{"compound": "Ba3HfZr2O9", "space_group": "P-3m1", "system": "sheared by +3.38% between the [0001] and [11-20] axes", "method": "G0W0+BSE", "refractive index n at 589 nm with electron-hole interaction": 2.200}
{"compound": "In4AlAs4Sb", "space_group": "R3m", "method": "GGA-PBEsol", "lowest optical-branch frequency at the BZ center (negative for an imaginary mode) [cm^-1]": 30.12}
{"compound": "La4Ga2Si3Ge3", "space_group": "C2", "method": "WC", "calculated energy gap [eV]": 0.00}
{"compound": "AlSBr", "space_group": "Pmn21", "system": "at the lattice parameters of GaSBr", "method": "HSE06+D3", "lowest optical-branch frequency at the BZ center (negative for an imaginary mode) [cm^-1]": 44.62}